Computed values

Within HSE06 on r²SCAN+rVV10 geometries, a T-phase (P42/nmc) Hf0.5Zr0.5O2 (110) film with 6 layers of metal ions and vacuum on both sides (Miller indices referred to a 3.6 × 3.6 × 5.2 Å cell, alternating Hf and Zr planes, 4 H2O adsorbed per 26 Å² cell on each surface) (remark: not checked against measurements; some molecules are loosely bound and turn easily; sensitive to the arrangement of H; the k-mesh can miss a band edge) is found to have a mean IE of the two faces of 7.34 eV, an EA (average of both surfaces) of 1.35 eV and a calculated E_gap (counting any surface states) of 5.99 eV. Within r²SCAN+rVV10, a slab model of the orthorhombic Pca21 ZrO2 (001) surface (free-standing, 2 cation layers) (polar c axis, 2 O replaced by 2 F apiece on each surface per 27 Å² cell, faces labeled by the as-cut polarization) (remark: not checked against measurements; the film left that phase as it relaxed, and what it became depends on the search; the k-mesh can miss a band edge) is found to have an ionisation energy EI on the P+ side of 7.99 eV, an IP (P⁻ surface) of 7.99 eV, a P+ surface electron affinity of 3.24 eV, an EA of the negatively polarized surface of 3.24 eV and a calculated E_gap (counting any surface states) of 4.76 eV. a slab model of the orthorhombic Pca21 HfO2 (100) surface (free-standing, 6 cation layers) (polar along c, both faces bare) was studied in HSE06 on r²SCAN+rVV10 geometries (remark: not checked against measurements; the k-mesh can miss a band edge), where its mean IE of the two faces equals 8.39 eV, its EA (average of both surfaces) equals 2.97 eV and its calculated E_gap (counting any surface states) equals 5.42 eV. Within one-shot HSE06 on r²SCAN+rVV10 orbitals and geometries, a freestanding anatase (I41/amd) TiO2 (100) slab with 8 cation layers (4 × (NH in place of O) per 72 Å² on each face, 2×1 supercell) (remark: this method missed its lab check; sensitive to the arrangement of H; the k-mesh can miss a band edge) is found to have an IP (bulk VBM, average of both sides) of 7.34 eV. an unsupported ultrathin film of rutile-phase SnO2 (P42/mnm) consisting of 6 cation planes parallel to (100) (2×1 in-plane cell, uptake of 2 NH3 per face per 30 Å²) was studied in one-shot HSE06 on r²SCAN+rVV10 orbitals and geometries (remark: this method missed its lab check; sensitive to the arrangement of H; the k-mesh can miss a band edge), where its IP (bulk VBM, average of both sides) equals 5.72 eV. a free-standing fluorite (Fm-3m) CeO2(111) slab with 3 cation layers (clean surface) was studied in r²SCAN+rVV10 (remark: the same calculation in HSE06 missed its lab check; the k-mesh can miss a band edge), where its IP (bulk VBM, average of both sides) equals 6.66 eV. a free-standing θ-Al2O3(100) slab (C2/m) with 6 cation layers (indices based on a 11.8 × 2.9 × 5.6 Å unit cell, +2% in-plane biaxial strain, no adsorbates) was studied in r²SCAN+rVV10 (remark: the same calculation in HSE06 missed its lab check; the k-mesh can miss a band edge), where its IP (bulk VBM, average of both sides) equals 6.96 eV.